Q: What does DFT-LDA give for Ti-substituted Pca2₁ Hf0.5Zr0.5O2, 6.25% of cation sites (lattice-matched to the polar phase's (001) plane under +2% biaxial strain, own minimum-energy orientation, cation disorder from a single Hf15Zr15Ti2O64 SQS) (remark: not checked against measurements)?
A: The calculated band gap (counting any defect levels) is 3.04 eV.

Q: What does r2SCAN+rVV10 give for a 5-layer stack of WS2 in AbA BaB CbC BcB CbC stacking (bottom-up stacking notation, uppercase anions) (remark: not checked against measurements)?
A: The calculated band gap is 1.23 eV.

Q: What does HSE06 on r2SCAN+rVV10 geometries give for monoclinic (P21/c) HfO2 with uncompensated vacancies on 1.56% of the O sites (clamped to the polar phase's (111) plane at +2% biaxial strain, in its own lowest orientation, Hf32O63 cell) (remark: not checked against measurements)?
A: The calculated band gap (counting any defect levels) is 2.79 eV.

Task: estimate the HSE06 on r2SCAN+rVV10 geometries result for Ca-doped antipolar o-Hf0.5Zr0.5O2 (Pbca), Ca on 3.12% of cation sites, 1.56% compensating and 1.56% uncompensated V_O as fractions of O sites (unstressed, disorder represented by a single Zr16Hf15CaO62 quasirandom cell) (remark: not checked against measurements).
Answer: calculated band gap (counting any defect levels) 2.29 eV

Task: estimate the HSE06 on r2SCAN+rVV10 geometries result for Hf0.5Zr0.5O2:Ga (Pca2₁, 6.25% cation-site substitution, 1.56% of O sites vacant for charge balance) ((001)-oriented film at 0% epitaxial strain, biaxial, one Hf15Zr15Ga2O63 special quasirandom structure, uniform switching through the t-phase).
Answer: calculated band gap (at the transition state) 5.18 eV

Q: What does DFT (PBEsol) give for layered hexagonal (held flat) GaN (clamped to the wurtzite phase's (0001) plane at -2% biaxial strain) (remark: the same calculation in HSE06 missed its lab check)?
A: The calculated band gap is 2.36 eV.

Task: estimate the HSE06 on r2SCAN+rVV10 geometries result for wurtzite Al0.67Sc0.33N doped with Ti (12.5% of cation sites), charge-compensated by cation vacancies (4.17% of cation sites) (no applied stress, one quasirandom Al24Sc16Ti6N48 supercell, lowest-energy route found for polarity inversion of 48 f.u., path unconstrained) (remark: the saddle is unconfirmed).
Answer: calculated band gap (at the transition state) 2.37 eV

Task: estimate the HSE06 on r2SCAN+rVV10 geometries result for Mg/O co-substituted wurtzite Al0.75Sc0.25N (4.17% of cation sites Mg, 4.17% of anion sites O) (no applied stress, one quasirandom Al34Sc12Mg2N46O2 supercell, lowest-energy route found for polarity inversion of 48 f.u., path unconstrained).
Answer: calculated band gap (at the transition state) 3.89 eV

Q: What does HSE06 on r2SCAN+rVV10 geometries give for ZrO2:Gd (Pca2₁, 6.25% cation-site substitution, 1.56% of O sites vacant for charge balance) ((001)-oriented film at +3% epitaxial strain, biaxial, one Zr30Gd2O63 special quasirandom structure, uniform switching through the t-phase) (remark: the tetragonal structure is no minimum here, so the path may pass by others; 4f levels left out)?
A: The calculated band gap (at the transition state) is 5.02 eV.

Q: What does r2SCAN meta-GGA give for Pbcn-phase HfO2 with Sc and Ta substituting 6.25% and 6.25% of the cations, respectively (unstressed, disorder represented by a single Hf28Sc2Ta2O64 quasirandom cell) (remark: not checked against measurements)?
A: The calculated band gap (counting any defect levels) is 4.74 eV.

Task: estimate the HSE06 on r2SCAN+rVV10 geometries result for cation-codoped polar orthorhombic HfO2 containing La (6.25% of cation sites) and Ta (6.25% of cation sites) (no applied stress, one quasirandom Hf28La2Ta2O64 supercell, lowest-energy route found for polarity inversion of 32 f.u., path unconstrained) (remark: the saddle is unconfirmed).
Answer: calculated band gap (at the transition state) 5.29 eV

Task: estimate the HSE06 on r2SCAN+rVV10 geometries result for perovskite gadolinium scandate (remark: 4f levels left out).
Answer: calculated band gap 6.33 eV

Task: estimate the DFT (PBEsol) result for Sc-doped layered hexagonal GaN (45.8% of cation sites, layers held flat) (unstressed, disorder represented by a single Ga26Sc22N48 quasirandom cell) (remark: the same calculation in HSE06 missed its lab check).
Answer: calculated band gap (counting any defect levels) 1.57 eV

Task: estimate the DFT-LDA result for t-phase HfO2 (space group P42/nmc) (epitaxial constraint: polar phase (011), biaxial strain 0%, orientation chosen by lowest energy for this phase) (remark: not checked against measurements).
Answer: calculated band gap 4.51 eV

Q: What does HSE06 hybrid DFT give for t-ZrO2:B (P42/nmc) with 6.25% B on the cation sublattice and 1.56% charge-compensating V_O on the O sublattice (unstressed, disorder represented by a single Zr30B2O63 quasirandom cell) (remark: not checked against measurements; the tetragonal cell is distorted, and is tetragonal only on average)?
A: The calculated band gap (counting any defect levels) is 5.38 eV.

Q: What does DD-PBE0 on r2SCAN+rVV10 geometries give for TiO2 (structure type: anatase) ((001) layer biaxially strained by -2%, I41/amd space group) (remark: not checked against measurements)?
A: The calculated band gap is 3.72 eV.

Q: What does r2SCAN meta-GGA give for t-ZrO2:Fe (P42/nmc) with 6.25% Fe on the cation sublattice and 1.56% charge-compensating V_O on the O sublattice (unstressed, disorder represented by a single Zr30Fe2O63 quasirandom cell) (remark: not checked against measurements)?
A: The calculated band gap (counting any defect levels) is 2.13 eV.

Task: estimate the HSE06 on r2SCAN+rVV10 geometries result for monoclinic P21/c ZrO2 doped with 6.25% Si on the cation sites (lattice-matched to the polar phase's (001) plane under -2% biaxial strain, own minimum-energy orientation, cation disorder from a single Zr30Si2O64 SQS) (remark: not checked against measurements; the monoclinic phase is strongly distorted).
Answer: calculated band gap (counting any defect levels) 5.64 eV

Task: estimate the HSE06 hybrid DFT result for P42/nmc-phase Hf0.75Zr0.25O2 with 4.69% O-site vacancies left uncompensated (unstressed, disorder represented by a single Hf24Zr8O61 quasirandom cell) (remark: not checked against measurements).
Answer: calculated band gap (counting any defect levels) 1.63 eV

Task: estimate the DFT (PBEsol) result for tetragonal Hf0.5Zr0.5O2:C (P42/nmc, C at 6.25% of cations) (unstressed, disorder represented by a single Hf15Zr15C2O64 quasirandom cell) (remark: not checked against measurements; the tetragonal cell is distorted, and is tetragonal only on average).
Answer: calculated band gap (counting any defect levels) 3.92 eV

Q: What does DD-PBE0 on r2SCAN+rVV10 geometries give for SrTiO3 perovskite (2 La_Sr + 1 Sr vacancy per 4 f.u.) (lowest arrangement found, stress-free, space group Amm2) (remark: not checked against measurements)?
A: The calculated band gap is 3.62 eV.

Task: estimate the DFT (PBEsol) result for In-doped layered hexagonal AlN (41.7% of cation sites, layers held flat) (unstressed, disorder represented by a single Al28In20N48 quasirandom cell) (remark: the same calculation in HSE06 missed its lab check).
Answer: calculated band gap (counting any defect levels) 1.24 eV

Q: What does HSE06 on r2SCAN+rVV10 geometries give for Ti-substituted Pca2₁ ZrO2, 6.25% of cation sites ((111) epitaxial film, biaxial strain of -3%, alloy modelled by one Zr30Ti2O64 SQS, spatially uniform switching where the spacer layers turn polar and the polar layers turn into spacers)?
A: The calculated band gap (at the transition state) is 4.62 eV.

Q: What does r2SCAN+rVV10 give for a MoSSe monolayer stacked on a WSe2 monolayer in the AbA CaC configuration with its Se-Mo-S planes running upward (bottom-up stacking notation, uppercase anions, strained into a commensurate 1×1 cell) (remark: not checked against measurements)?
A: The calculated band gap is 1.27 eV.

Task: estimate the DD-PBE0 on r2SCAN+rVV10 geometries result for TiO2 (anatase, 8 f.u. cell, 4 Ge in place of Ti) (single SQS, zero stress, space group P2221) (remark: not checked against measurements).
Answer: calculated band gap 4.01 eV

Task: estimate the HSE06 on r2SCAN+rVV10 geometries result for Si-substituted Al0.75Sc0.25N in the zinc blende structure, 18.8% of cation sites, charge-balanced by empty cation sites (6.25% of cation sites) (unstressed, disorder represented by a single Al24Sc12Si9N48 quasirandom cell) (remark: this method missed its lab check).
Answer: calculated band gap (counting any defect levels) 3.06 eV

Task: estimate the HSE06 on r2SCAN+rVV10 geometries result for polar orthorhombic (Pca21) HfO2 with V on 3.12% of the cation sites and N on 1.56% of the anion sites (stress-free, one quasi-random Hf31VO63N cell) (remark: not checked against measurements).
Answer: calculated band gap (counting any defect levels) 3.74 eV

Q: What does HSE06 on r2SCAN+rVV10 geometries give for anatase TiO2 co-doped with 2 Sb on Ti and 2 N on O sites per 8 formula units (energetically preferred among the configurations studied, mechanically free, space group No. 25 (Pmm2)) (remark: not checked against measurements)?
A: The calculated band gap is 2.82 eV.

Q: What does r2SCAN meta-GGA give for tetragonal ZrO2 (P42/nmc) whose cation sites are 3.12% Al and 3.12% Ga and whose O sites are 1.56% vacant for charge compensation (unstressed, disorder represented by a single Zr30AlGaO63 quasirandom cell) (remark: not checked against measurements)?
A: The calculated band gap (counting any defect levels) is 4.37 eV.

Q: What does HSE06 hybrid DFT give for w-AlN:Yb with Yb at 16.7% of cation sites (unstressed, disorder represented by a single Al40Yb8N48 quasirandom cell) (remark: this method missed its lab check; 4f levels left out)?
A: The calculated band gap (counting any defect levels) is 4.83 eV.

Task: estimate the DFT-LDA result for anatase TiO2 with 1 Dy for Ti and 1 interstitial H in 8 formula units (lowest arrangement found, stress-free, space group P1) (remark: not checked against measurements; 4f levels left out).
Answer: calculated band gap 2.31 eV

Q: What does HSE06 on r2SCAN+rVV10 geometries give for Si-substituted Pca2₁ HfO2, 6.25% of cation sites ((111) growth plane, +1% biaxial strain, disorder represented by a single quasi-random Hf30Si2O64 supercell) (remark: not checked against measurements)?
A: The calculated band gap (counting any defect levels) is 6.08 eV.